Simulation summary

When B on Si's site next to interstitial H in 4H-SiC (P63mc) (4H polytype, charge 0, C3v symmetry, local vibrational mode: the highest of 3, mainly a stretch of C-H) is calculated with HSE06 at r2SCAN's lattice, the harmonic frequency calculated in the 96-atom host supercell with one k-point is 3148 cm⁻¹.
We ran GGA-PBEsol on bcc-Mo(110)/TaN/bcc-Mo(110) with a roughly 10 Å melt-quenched TaN layer (lowest-energy of 3 small samples, layers listed bottom to top, close-packed rows parallel) (remark: the same calculation in r2SCAN missed its lab check; a learned potential made the glass) and found that its rigid-separation work at the weakest cleavage plane is 4.86 J/m2, its relaxed work of separation at the weakest rigid cut is 3.88 J/m2, its rigid W_sep between the lower Mo and the TaN is 4.86 J/m2 and its rigid work of separation between the TaN and the upper Mo is 5.86 J/m2.
When the reaction P-O + HCl → P-Cl + H-O of one molecule with one P-O bond in PSG with a 1:8 P:Si atomic ratio (modeled as Si32P4O74) (for cleavage of one typical 1.57 Å bond between the P under attack (bound to 4 O) and the departing O (bound to 1 P and 1 Si, bond angle 134°)) is calculated with r2SCAN on r2SCAN+rVV10 geometries (remark: barely checked against measurements; the glass is a bond-switching model; probably about 0.2 eV too low, to judge by coupled cluster on molecules), the energy of the activated complex relative to the free gas and the bare glass is 2.44 eV and the energy barrier relative to the most stable pre-reaction complex at the bond is 2.62 eV.
When the reaction HfI4 → HfI3* + I* at a full inhibitor layer of acetylacetone (enol) (bound by Hacac → C5H7O2* + ½ H2; 2.5 per nm²) on clean (0001) surface of ruthenium (simulation cell cross-section 1.57 nm²) is calculated with r2SCAN+rVV10 (remark: not checked against measurements; from a constrained structure, not a true saddle; the inhibitors move aside, over an unknown barrier), the transition-state energy relative to the separated reactants is -2.17 eV and the TS energy on the inhibited surface relative to that on the uninhibited surface, each at its best site is 3.41 eV.